Computed values

amorphous Ga-Zn-O with Ga:Zn = 5:1, O atom (bonded to 2 Ga and 1 Zn; 2.35 Å from the defect) at interstitial H (charge -1; as H on metal; nearest metals Ga at 1.6 Å, Ga at 2.6 Å, Ga at 2.7 Å, Ga at 2.8 Å and Zn at 2.9 Å) by r2SCAN meta-GGA (remark: such values missed their lab check; a learned potential made the glass; usually not the lowest form at this charge) -> ¹⁷O quadrupolar coupling constant C_Q 5.05 MHz, η_Q 0.70
cubic NiAl (nickel monoaluminide) (space group #221), [001] shear on (110) at fixed hydrostatic p = 4 GPa, other σ_ij relaxed, σ and ε taken with respect to the unsheared state at p by r2SCAN meta-GGA (remark: past the first instability in r2SCAN) -> change in volume when sheared to 21% strain 2.9 %, change in volume when sheared to 24.5% strain 3.8 %, change in volume when sheared to 28% strain 4.7 %, change in volume when sheared to 31.5% strain 5.7 %
amorphous In-Ga-O with In:Ga = 3:1, In atom (bonded to 6 O at 2.10 to 2.36 Å), non-defective cell, melt-quench realization 7 by r2SCAN meta-GGA (remark: such values missed their lab check, which had only other elements; a learned potential made the glass) -> nuclear quadrupole interaction constant C_Q(¹¹⁵In) -244 MHz, η_Q 0.83
wurtzite ZnO (space group P63mc), P on O's site, net spin 1 μB at charge +2 and 0 μB at charge +1 by HSE06 hybrid DFT (remark: one charge is never the lowest (negative U)) -> offset ΔQ of the potential energy curve minima for charge states +2 and +1 5.99 amu^½ Å, maximum ionic displacement between the +2 and +1 charge states 0.40 Å
amorphous silicon nitride with excess silicon and 13 at.% incorporated H (SiN:H, simulated as Si₅₂N₅₆H₁₆), reaction Si-Si + NH3 → Si-NH2 + H-Si of one molecule with one Si-Si bond, mean of representative bonds, n = 3 by PBE0-D3(BJ) on r²SCAN+rVV10 geometries (remark: the same calculation in r2SCAN+rVV10 missed its lab check on reaction energies; the glass is a bond-switching model; many such bonds gave no path) -> reaction energy relative to the gas-phase molecule and the pristine glass (negative = exothermic) 0.56 eV
CH₃CH₂CH₃* dissociation to CH₃CHCH₃* + H* on the Ti₅Si₃(0001) surface exposing both Si and Ti by RPBE//rev-vdW-DF2 (remark: the program warned about an electronic state) -> apparent activation barrier, referenced to the gas-phase reactant 1.02 eV
amorphous In-Zn-O with In:Zn = 5:1, H atom (of a hydroxyl; nearest O at 1.016 and 1.62 Å; its O has Zn at 2.09 Å (which has 4 O), In at 2.19 Å (5 O), In at 2.28 Å (5 O)) at interstitial H (charge -1; as a hydroxyl; nearest metals Zn at 2.5 Å, In at 2.7 Å, In at 2.9 Å, In at 2.9 Å and In at 3.1 Å) by LAK on r²SCAN geometries (remark: such values missed their lab check, which had only other elements; a learned potential made the glass; it may ionize in a larger cell; metals trap two of the electrons, and in HSE06 such forms are almost never as stable as charge +1; includes a lasting rearrangement of the glass) -> ²H QCC (C_Q) 0.163 MHz, η_Q 0.03
bulk MnCl2 (space group R-3m), etch reaction MnCl2(s) + C2H6(g) → MnCl(C2H5)(g) + HCl(g) by ωB97M-V//r²SCAN+rVV10 (remark: only r2SCAN+rVV10 has a lab check's verdict) -> overall ΔE per removed atom 4.67 eV
missing O atom near the interface of amorphous Y₂O₃ with amorphous SiO₂, 0.7 Å into the amorphous Y2O3 from interface 1, total charge 0, reaction: the O vacancy + H2 → 2 H on its cations by RPBE (remark: one path at one site in one model; the H2 is bound to the site; the start is hardly a minimum; not checked against measurements) -> forward activation energy 0.03 eV, energy of the final state relative to the initial state -1.19 eV
amorphous In-Ga-O with In:Ga = 1:2, Ga atom (bonded to 5 O; 3.27 Å from the defect) at interstitial H (charge +1; as a hydroxyl; nearest metals Ga at 2.5 Å, In at 2.9 Å, In at 2.9 Å, Ga at 3.0 Å and Ga at 3.2 Å) by LAK on r²SCAN geometries (remark: such values missed their lab check; a learned potential made the glass; the structure isn't a minimum in HSE06) -> ⁷¹Ga quadrupolar coupling constant C_Q 22.4 MHz
tetragonal WSi₂ (tungsten disilicide) (space group #139), phosphorus trapped by the silicon vacancy, P with 5 W and 9 Si neighbors, incl. vacancy formation, μ_P from PH₃ with H₂ released, μ_Si from pure Si by RPBE on rescaled r²SCAN geometries (remark: not checked against measurements; vacancy energies converge slowly with the cell's size in this crystal) -> solution energy without ZPE correction 0.62 eV, heat of solution with the ZPE correction calculated in r2SCAN 0.45 eV
Ta5N6 (space group P63/mcm), interstitial W by RPBE on r²SCAN geometries (remark: not checked against measurements) -> E_sol(W) vs. bulk W 3.73 eV
cubic PtAl (space group #198), self-supporting film (orientation (100), thickness 1.22 nm), 10 atomic planes, top and bottom Al/Pt-terminated and truncated 0.92 Å above the next Al/Pt plane, ordered H adatoms on the top face at a coverage of 4.2 nm⁻², 300 K, in-plane transport along the better-conducting <100> axis by r2SCAN meta-GGA (remark: not checked against measurements) -> ballistic-limit G/W (chemical potential shift Δμ = -0.2 eV) 5.09 G₀/nm, ballistic-limit G/W (chemical potential shift Δμ = -0.1 eV) 4.81 G₀/nm, ballistic-limit G/W (chemical potential shift Δμ = +0.1 eV) 4.93 G₀/nm, ballistic-limit G/W (chemical potential shift Δμ = +0.2 eV) 4.58 G₀/nm
In_5 cluster on the clean distorted cubic TaN(100) surface, putative global minimum, unreacted with the surface by RPBE (remark: the same calculation in r2SCAN+rVV10 missed its lab check; a soft, vacancy-free slab, unlike the real crystal) -> energy gain per atom on clustering of isolated adatoms (positive if clustering is favourable) 0.24 eV, single-atom removal energy, referenced to an isolated adatom on the surface 0.29 eV, average binding energy per atom of the supported cluster, free-atom reference (positive = bound) 1.88 eV, E_3 + E_2 − E_N (adsorbed clusters, N the total number of atoms) 0.17 eV
gaseous Fe(iPr-amd)2, name: bis(N,N'-diisopropylacetamidinato)iron by binary-encounter-Bethe (BEB) theory on G0W0 levels//ωB97X-D3(BJ) (remark: not checked against measurements) -> total cross section for ionization by electron impact at 8 eV 0.356 Å², total cross section for ionization by electron impact at 10 eV 1.48 Å², total cross section for ionization by electron impact at 12 eV 3.26 Å², total cross section for ionization by electron impact at 15 eV 9.17 Å², total cross section for ionization by electron impact at 20 eV 22.1 Å², total cross section for ionization by electron impact at 30 eV 40.9 Å²
4H-silicon carbide, pair made of a beryllium dopant on a silicon site and a scandium dopant on a silicon site (Be_Si–Sc_Si), 4H polytype, charge 0, spin 1/2, on the quasi-cubic site of Si and the quasi-cubic site of Si, about C1 symmetry, nucleus: Be with 4 C at 1.76 to 1.91 Å, part of the defect, 1.91 Å from the atom with the most spin by DD-PBE0 on HSE06 geometries (remark: the sign means little, as η is near 1) -> ⁹Be quadrupole coupling constant 1.46 MHz
additional nickel atom in an a-C:H matrix with 36 atomic percent hydrogen, q = +2, midgap Fermi level, mean over the most stable site in each supercell by HSE06 on r²SCAN geometries (remark: not checked against measurements; the glass is a bond-switching model; charge or spin leaves the guest in some cells; an electronic state is unsure) -> solution energy referenced to the isolated Ni atom 1.39 eV
F-43m GaSb host with beryllium incorporated at 1.56% of the gallium lattice positions (2.7×10²⁰ cm⁻³), periodically arranged neutral dopants, cell fixed to the undoped r2SCAN+rVV10 one by r2SCAN meta-GGA -> mean stress-free linear lattice strain -0.145 %, doping-induced linear strain coefficient β (ε = βN) -5.26 Å³
breaking of the Si–O bond in the SiO₂ model compound Si(OSiH₃)₃-OSiH₃ by the HO₂⁻ ion (its O–O bond remaining unbroken) under aqueous conditions, explicit solvation by 3 further H2O, 1 mol dm⁻³ etchant, by an associative mechanism by PBE0-D3(BJ)/SMD//B3LYP-D4 (remark: this method missed its lab check; the change with temperature is unreliable) -> log₁₀(k_TST/s⁻¹) per bond (80 °C, [etchant] = 1 M) 2.2
amorphous In-Ga-Zn-O (In:Ga:Zn = 2:1:3), O atom (neighbours Ga at 1.87 Å (which has 4 O), Ga at 1.92 Å (4 O), Zn at 2.00 Å (4 O); 1.8 Å from the defect) at an O vacancy (charge +2; the missing O was bonded to 1 In, 1 Ga and 2 Zn; nearest metals Zn at 2.2 Å, Ga at 2.3 Å, Zn at 2.4 Å, In at 2.6 Å and Zn at 3.4 Å), spectrum broadened by 1 eV, photon energies calibrated using the experimental ZnO peak by r²SCAN with a full core hole (remark: such values missed their lab check; a learned potential made the glass) -> X-ray absorption onset E_onset at the O K edge (0.25 Mb criterion) 532.29 eV, normalized first moment of the O K-edge XAS spectrum over 528–548 eV 538.48 eV, O K-edge NEXAFS peak position (1st of 2) 534.0 eV, hν at the 2nd of 2 O K-edge absorption maxima 538.2 eV
breakdown of W(CH₃)(CH) already adsorbed on tungsten (110) into W(CH)* and CH₃* by r²SCAN+rVV10//rev-vdW-DF2 (remark: this method puts whole depositions too far uphill) -> reaction energy with each species adsorbed separately 0.09 eV
amorphous In-Ga-Zn-O (In:Ga:Zn = 5:1:6), O atom (neighbours Zn at 1.83 Å (which has 3 O), Zn at 1.89 Å (4 O), Zn at 2.00 Å (4 O); 2.74 Å from the defect) at an O vacancy (charge +1; the missing O was bonded to 2 In and 2 Zn; nearest metals Zn at 2.1 Å, In at 2.1 Å, Zn at 2.2 Å, In at 2.3 Å and Ga at 3.7 Å) by HSE06 on r²SCAN geometries (remark: a learned potential made the glass; the structure isn't a minimum in HSE06; it may ionize in a larger cell; this form is never the stable one in HSE06) -> local s spin magnetization inside the PAW sphere 0.006 electrons, on-site p spin magnetisation within the PAW radius 0.027 electrons
amorphous Ga-Zn oxide (Ga:Zn = 1:5), O atom (bonded to 1 Ga and 3 Zn; 2.84 Å from the defect) at interstitial H (charge -1; as a hydroxyl; nearest metals Zn at 2.3 Å, Zn at 2.4 Å, Zn at 2.5 Å, Ga at 2.5 Å and Zn at 2.7 Å) by LAK on r²SCAN geometries (remark: such values missed their lab check; a learned potential made the glass; metals trap two of the electrons, and in HSE06 such forms are almost never as stable as charge +1; includes a lasting rearrangement of the glass) -> ¹⁷O quadrupolar coupling constant C_Q -2.57 MHz
corundum (alumina), pair made of a hafnium dopant on an aluminum site and hydrogen in an interstitial position (Hf_Al–Hᵢ), charge -1, spin 1/2, about C1 symmetry, nucleus: O with 3 Al at 1.83 to 1.88 Å and 1 Hf at 2.07 Å, 2.07 Å from the atom with the most spin by r²SCAN on HSE06 geometries -> ¹⁷O NQCC 2.40 MHz, ∫(ρ↑ − ρ↓) dV over the atom's Voronoi cell 0.062 electrons